Calculated properties

Within ωB97M-V//r2SCAN+rVV10 with a CCSD(T) cluster correction, the reaction CH3(g) + H* → CH4(g) (abstraction by a radical) at a surface C atom on 4H-SiC(000-1):H (surface cell area 0.98 nm²) (remark: r2SCAN+rVV10 missed its lab check on barriers) is found to have an energy barrier measured from the adsorbed state of 0.46 eV, an apparent barrier referenced to separated reactants of 0.35 eV, a reverse reaction barrier relative to the adsorbed product state of 0.68 eV and an energetic span of the reaction path, desorption included (largest rise from any state to a later one) of 0.46 eV.
Within ωB97M-V//ωB97X-D3(BJ), the gas-phase dissociation CH2Cl2⁺ → CH2Cl⁺ + Cl (remark: not checked against measurements) is found to have a reaction energy for dissociation at 0 K of 1.06 eV.
Within r2SCAN on r2SCAN+rVV10 geometries, an unsupported 6-cation-layer HfO2 (001) slab cleaved from the tetragonal P42/nmc phase (2 adsorbed HF per face per 25 Å² surface unit cell, indices based on a 3.6 × 3.6 × 5.2 Å unit cell) (remark: not checked against measurements; it may have no barrier to the lower form; sensitive to the arrangement of H; only metastable) is found to have an abs(E_vac(top face) − E_vac(bottom face)) of 0.02 eV.
An interstitial Mn atom (Mn(i)) in c-Si (charge +2, spin 5/2, about Td symmetry, nucleus: Si with 4 Si at 2.36 to 2.43 Å and 1 Mn at 2.77 Å, 2.77 Å from the atom with the most spin, mean of 6 alike) was studied in DFT-HSE06 (remark: the isotropic part lacks core polarization), where its ²⁹Si isotropic hyperfine coupling constant equals -3.69 MHz and its b(²⁹Si) (A∥ = a + 2b) equals -1.10 MHz.